DFT results

Calculations on H2O adsorbed on a full inhibitor layer of (diethylamino)trimethylsilane (bound by SiMe3(NEt2) → SiC7H18N* + ½ H2; 1.9 per nm²) on bare Ru(0001) (1.57 nm² cell) with r2SCAN+rVV10 (remark: includes a rearrangement of the surface) yield a change in the cell's dipole moment on adsorption (positive if its positive end points outward) of 0.03 e Å, a change in work function on adsorption of -0.04 eV, a zero-point correction to the adsorption energy of 0.10 eV and a harmonic entropy of adsorption (250 °C, 1 bar) of -125 J/(mol K).
Calculations on the reaction Mo(CO)6 → Mo(CO)6* (between the inhibitors) at a full inhibitor layer of (dimethylamino)dimethyl(octyl)silane (bound by SiMe2(nOct)(NMe2) → SiC11H26N* + CH3*; 1.3 per nm²) on bare W(110) (1.48 nm² cell) with optB88-vdW//r2SCAN+rVV10 (remark: not checked against measurements; the inhibitors move aside, over an unknown barrier) yield a reaction energy (from the separated reactants to the adsorbed products) of -3.06 eV.
With transition-state theory on rev-vdW-DF2//r2SCAN+rVV10, we obtain for the reaction [C12H28NSi]* + Mo(CO)6 → [C12H28NSi]Mo(CO)5* + CO at a full inhibitor layer of (dimethylamino)dimethyl(octyl)silane (bound by SiMe2(nOct)(NMe2) → SiC12H28N* + ½ H2; 2.6 per nm²) on bare Mo(110) (1.54 nm² cell, gas at 10 Pa) (remark: not checked against measurements; from a constrained structure, not a true saddle; its electronic state is in doubt; with estimated vibrations) a Arrhenius activation energy of the reaction from the adsorbed state (250 °C) of 1.56 eV, a log10 of the rate constant of the reaction from the adsorbed state in s⁻¹ (250 °C) of -6.0, a log10 of the reverse rate constant in s⁻¹ (250 °C) of 4.3 and a log10 of the reaction probability per collision (250 °C) of -18.9.
Calculations on the reaction LaCp3 → C15H14La* + H* (by C-H scission, on the surface's metal atoms; LaCp3 = tris(cyclopentadienyl)lanthanum) on pristine TiN(100) (A = 1.16 nm², P = 10 Pa) with transition-state theory on r2SCAN+rVV10 (remark: this method missed its lab check on sticking probabilities) yield a Arrhenius activation energy of the reaction from the adsorbed state (250 °C) of 0.99 eV, a log10 of the prefactor of the reaction from the adsorbed state in s⁻¹ (250 °C) of 13.6, a log10 of the rate constant of the reaction from the adsorbed state in s⁻¹ (250 °C) of 4.0, a log10 of the reverse rate constant in s⁻¹ (250 °C) of 1.9 and a log10 of the reaction probability per collision (250 °C) of -2.8.
Calculations on the reaction O-[C3H9Si]* + Si(NCO)4 → O-Si(NCO)3* + [C3H9Si]NCO at a full inhibitor layer of (dimethylamino)trimethylsilane (bound by SiMe3(NMe2) + H* → SiC3H9* + C2H7N; 2.8 per nm²) on amorphous SiO2 film surface with an areal OH density of 4.1/nm² (A = 1.45 nm², P = 10 Pa) with transition-state theory on HSE06-D3(BJ)//r2SCAN+rVV10 (remark: not checked against measurements; an unconfirmed saddle; one patch of a glass that a learned potential made; the separated products may be too high; the slab has a lower form; with estimated vibrations) yield a log10 of the net rate per site in s⁻¹, ignoring competing reactions (150 °C) of -25.9, a log10 of the net rate per site in s⁻¹, ignoring competing reactions (250 °C) of -21.7 and a log10 of the net rate per site in s⁻¹, ignoring competing reactions (350 °C) of -18.8.
Calculations on MoO2Cl2 adsorbed on pristine Rh(111) (lateral cell area: 0.99 nm²) with r2SCAN+rVV10 (remark: r2SCAN+rVV10's magnetism here may be an artefact) yield a molecular adsorption energy (negative if bound) of -2.31 eV.
Calculations on the reaction [C4H9S]* + Ru(tmm)(CO)3 → [C4H9S]Ru(tmm)(CO)2* + CO (Ru(tmm)(CO)3 = tricarbonyl(trimethylenemethane)ruthenium) at a full inhibitor layer of diethyl sulfide (bound by Et2S → C4H9S* + ½ H2; 2.7 per nm²) on pristine Cu(111) (A = 1.48 nm², P = 10 Pa) with transition-state theory on optB88-vdW//r2SCAN+rVV10 (remark: not checked against measurements; an unconfirmed saddle; the separated products may be too high; with estimated vibrations) yield a log10 of the net rate per site in s⁻¹, ignoring competing reactions (150 °C) of -14.1, a log10 of the net rate per site in s⁻¹, ignoring competing reactions (250 °C) of -11.6 and a log10 of the net rate per site in s⁻¹, ignoring competing reactions (350 °C) of -9.9.
With transition-state theory on rev-vdW-DF2//r2SCAN+rVV10, we obtain for tetrakis(dimethylamido)hafnium adsorbed on a full inhibitor layer of aniline (bound by aniline → C6H6N* + H*; 2.7 per nm²) on adsorbate-free (010) face of NiSi (Miller indices referred to the Pnma cell with b shortest) (lateral cell area: 1.13 nm²) (remark: not checked against measurements; the slab has a lower form; with estimated vibrations) a Arrhenius activation energy of molecular desorption (250 °C) of 0.82 eV, a log10 of the rate constant of molecular desorption in s⁻¹ (150 °C) of 9.3, a log10 of the rate constant of molecular desorption in s⁻¹ (250 °C) of 11.2 and a log10 of the rate constant of molecular desorption in s⁻¹ (350 °C) of 12.5.
Calculations on the reaction Si-H* + MoCl5 → Si-MoCl4* + HCl on Si(100)-(2×1) surface with one OH and one H per dimer and all OH groups aligned on one side of the row (lateral cell area: 1.18 nm²) with rev-vdW-DF2//r2SCAN+rVV10 (remark: r2SCAN+rVV10 missed its lab check on barriers; a lower path may exist) yield a transition-state energy (relative to the separated reactants) of -0.08 eV.
With HSE06-D3(BJ)//r2SCAN+rVV10, we obtain for the reaction O-H* + Mo(PhEt)2 → O-Mo(PhEt)(PhEt·H)* (Mo(PhEt)2 = bis(ethylbenzene)molybdenum) on amorphous HfO2 film surface with an areal OH density of 6.7/nm² (lateral cell area: 1.19 nm²) (remark: not checked against measurements; one patch of a glass that a learned potential made) a reaction energy (from the separated reactants to the adsorbed products) of -0.98 eV.
Calculations on the reaction O-H* + Hf(NMe2)4 → O-Hf(NMe2)3* + HNMe2 (Hf(NMe2)4 = tetrakis(dimethylamido)hafnium) at a full inhibitor layer of bis(dimethylamino)dimethylsilane (bound by SiMe2(NMe2)2 + H* → SiC4H12N* + C2H7N; 2.0 per nm²) on amorphous MoO3 slab with a surface OH density of 4.1 per nm², modeling the native oxide on molybdenum (lateral cell area: 1.46 nm²) with r2SCAN+rVV10 (remark: not checked against measurements; one patch of a glass that a learned potential made) yield a reaction energy (from the separated reactants to the adsorbed products) of -1.90 eV and a reaction energy (from the separated reactants to the separated products) of -0.85 eV.
Calculations on the reaction aniline → NHPh* + H* (by N-H scission) on adsorbate-free (111) surface of CoSi2 whose outermost trilayer is Si-Co-Si (lateral cell area: 1.10 nm²) with optB88-vdW//r2SCAN+rVV10 (remark: not checked against measurements) yield a reaction energy (from the separated reactants to the adsorbed products, with the surface annealed) of -1.45 eV.
With RPBE//r2SCAN+rVV10, we obtain for the reaction RuCp2 → C10H9Ru* + H* (by C-H scission; RuCp2 = bis(cyclopentadienyl)ruthenium) on pristine Co(0001) (lateral cell area: 0.84 nm²) (remark: not checked against measurements) a reaction energy (from the separated reactants to the adsorbed products, with the surface annealed) of 1.24 eV.
Calculations on H2 adsorbed on a full inhibitor layer of aniline (bound by aniline + OH* → C6H6N* + H2O; 3.8 per nm²) on disordered RuO2/Ru(0001) with 3.8 OH nm⁻², a stand-in for ruthenium's native oxide (A = 1.57 nm², P = 10 Pa) with transition-state theory on rev-vdW-DF2//r2SCAN+rVV10 (remark: r2SCAN+rVV10 missed its lab check on layers' densities and losses; its electronic state is in doubt; one patch of a glass that a learned potential made) yield a log10 of the equilibrium fractional coverage by the intact molecule, ignoring reactions (250 °C) of -8.6.
With rev-vdW-DF2//r2SCAN+rVV10, we obtain for MoCl5 adsorbed on a full inhibitor layer of bis(dimethylamino)dimethylsilane (bound by SiMe2(NMe2)2 → SiC4H12N* + C2H6N*; 1.3 per nm²) on clean (001) surface of C54-type TiSi2 (lateral cell area: 1.57 nm²) (remark: not checked against measurements; includes a rearrangement of the surface; the inhibitors move aside, over an unknown barrier; the slab has a lower form) a molecular adsorption energy (negative if bound) of -5.45 eV.
Calculations on MoCl5 adsorbed on a full inhibitor layer of phenol (bound by phenol → C6H5O* + H*; 1.7 per nm²), less one molecule per cell, on amorphous Si3N4 with 4.3 NH2 and 4.3 NH per 100 Å² of surface (lateral cell area: 1.16 nm²) with transition-state theory on rev-vdW-DF2//r2SCAN+rVV10 (remark: not checked against measurements; its electronic state is in doubt; one patch of a glass that a learned potential made; the slab has a lower form; with estimated vibrations) yield a Arrhenius activation energy of molecular desorption (400 °C) of 1.34 eV, a log10 of the rate constant of molecular desorption in s⁻¹ (250 °C) of 6.3, a log10 of the rate constant of molecular desorption in s⁻¹ (400 °C) of 9.2 and a log10 of the rate constant of molecular desorption in s⁻¹ (550 °C) of 11.0.
Calculations on the reaction MoOCl4 → MoOCl3* + Cl* on amorphous InGaZnO4 film surface with an areal OH density of 6.9/nm² (A = 1.16 nm², P = 10 Pa) with transition-state theory on optB88-vdW//r2SCAN+rVV10 (remark: r2SCAN+rVV10 missed its lab check on sticking probabilities; a higher saddle may lie on the way; includes a rearrangement of the surface; one patch of a glass that a learned potential made; other bonds change too; the adsorbed molecule has a nearly broken bond; the slab has a lower form) yield a Arrhenius activation energy of the reaction from the adsorbed state (250 °C) of 0.23 eV, a log10 of the rate constant of the reaction from the adsorbed state in s⁻¹ (250 °C) of 9.6 and a log10 of the forward rate per site in s⁻¹, ignoring the reverse reaction (250 °C) of 4.2.
Calculations on the reaction MoOF3* + H2 → MoHOF2* + HF on Cu2O(100) with 5.6 bridging OH per nm² (a model of copper's native oxide), carrying the product of O-H* + MoOF4 → O-MoOF3* + HF (A = 1.43 nm², P = 10 Pa) with transition-state theory on optB88-vdW//r2SCAN+rVV10 (remark: not checked against measurements; the precursor's own reaction is doubtful) yield a log10 of the net rate per site in s⁻¹, ignoring competing reactions (150 °C) of -11.9, a log10 of the net rate per site in s⁻¹, ignoring competing reactions (250 °C) of -8.7, a log10 of the net rate per site in s⁻¹, ignoring competing reactions (350 °C) of -6.7 and a log10 of the net rate per site in s⁻¹, ignoring competing reactions (450 °C) of -5.3.
With r2SCAN+rVV10, we obtain for MoO2Cl2 adsorbed on a full inhibitor layer of aniline (bound by aniline + OH* → C6H6N* + H2O; 3.3 per nm²) on (0001)-oriented hexagonal La2O3 with a hydroxyl-terminated surface carrying 10.0 OH sites per nm² (lateral cell area: 1.20 nm²) (remark: not checked against measurements; the slab has a lower form; the surface has many forms, and lower ones may exist) a molecular adsorption energy (negative if bound) of -0.81 eV.
Calculations on the reaction O-H* + Ru(EtCp)(dmpd) → O-Ru(EtCp)* + Hdmpd (Ru(EtCp)(dmpd) = (2,4-dimethylpentadienyl)(ethylcyclopentadienyl)ruthenium) on amorphous Ta2O5 with 4.7 OH per nm² (1.27 nm² cell, gas at 10 Pa) with transition-state theory on optB88-vdW//r2SCAN+rVV10 (remark: r2SCAN+rVV10 missed its lab check on sticking probabilities; a lower path may exist; one patch of a glass that a learned potential made; the product can fall back, so it assumes a further step that takes 1 s; the saddle may be that of another motion; the slab has a lower form) yield a log10 of the net rate per site in s⁻¹, ignoring competing reactions (250 °C) of -1.9, a log10 of the net rate per site in s⁻¹, ignoring competing reactions (350 °C) of -0.6 and a log10 of the net rate per site in s⁻¹, ignoring competing reactions (450 °C) of 0.2.
With transition-state theory on rev-vdW-DF2//r2SCAN+rVV10, we obtain for the reaction Ru(tmm)(CO)3 → C7H5O3Ru* + H* (by C-H scission, and then H2O leaves to the gas; Ru(tmm)(CO)3 = tricarbonyl(trimethylenemethane)ruthenium) at a full inhibitor layer of butylphosphonic acid (bound by BuPO3H2 → PC4H10O3* + H*; 2.8 per nm²), less one molecule per cell, on wurtzite CoO(0001) with 5.7 bridging OH per nm² (a model of native cobalt oxide) (A = 1.40 nm², P = 10 Pa) (remark: not checked against measurements; from a constrained structure, not a true saddle; the highest top is that of the by-product's leaving; the true top may be higher; this method nearly closes the oxide's gap; with estimated vibrations) a log10 of the net rate per site in s⁻¹, ignoring competing reactions (150 °C) of -14.5, a log10 of the net rate per site in s⁻¹, ignoring competing reactions (250 °C) of -12.0 and a log10 of the net rate per site in s⁻¹, ignoring competing reactions (350 °C) of -10.2.
Calculations on the reaction MoF6 → MoF5* + F* on (3 OH + 1 H2O) per 4 top Ga atoms on GaN(0001) (lateral cell area: 1.05 nm²) with optB88-vdW//r2SCAN+rVV10 (remark: r2SCAN+rVV10 missed its lab check on barriers; includes a surface proton's move; other bonds change too; the polar slab has an unscreened field; the saddle may be that of another motion; the slab has a lower form) yield an activation barrier (from the adsorbed state) of 1.20 eV.
With optB88-vdW//r2SCAN+rVV10, we obtain for tricarbonyl(trimethylenemethane)ruthenium adsorbed on a full inhibitor layer of butanal (bound by butanal → C4H7O* + ½ H2; 5.4 per nm²) on bare Pt(111) (1.67 nm² cell) (remark: not checked against measurements; the reference layer relaxed to a lower form) a molecular adsorption energy (negative if bound) of -0.53 eV.
Calculations on the reaction Ru(EtCp)2 → C14H17Ru* + H* (by C-H scission, on the surface's metal atoms; Ru(EtCp)2 = bis(ethylcyclopentadienyl)ruthenium) at a full inhibitor layer of (dimethylamino)trimethylsilane (bound by SiMe3(NMe2) → SiC5H14N* + ½ H2; 2.0 per nm²) on bare tetragonal W2N(001), β-Mo2N-type (lateral cell area: 1.46 nm²) with rev-vdW-DF2//r2SCAN+rVV10 (remark: not checked against measurements; its electronic state is in doubt; the slab has a lower form; the top may be a constrained point on the way into the layer) yield a transition-state energy (relative to the separated reactants) of 0.83 eV, an activation barrier (from the adsorbed state) of 1.74 eV and a shift of the transition-state energy by the inhibitor (inhibited less uninhibited surface, each at its best site) of 4.24 eV.